## Sr3LaScN4 (P21/c)
r2SCAN results
magnetic moment: 0.0 μB/atom

## D019 Co3Ti (P63/mmc)
r2SCAN results
magnetic moment: 0.8 μB/atom